Simulation summary

[r²SCAN] silica [P3121, trigonal], α-quartz structure, in compression along [2-1-10], other stresses relaxed: distance between the Si-O neighbours that the load stretches most (at 0% compressive strain) = 1.617 Å, distance between the Si-O neighbours that the load stretches most (at 0.8% compressive strain) = 1.617 Å, distance between the Si-O neighbours that the load stretches most (at 2% compressive strain) = 1.617 Å, distance between the Si-O neighbours that the load stretches most (at 4% compressive strain) = 1.618 Å, distance between the Si-O neighbours that the load stretches most (at 6% compressive strain) = 1.619 Å, distance between the Si-O neighbours that the load stretches most (at 8% compressive strain) = 1.621 Å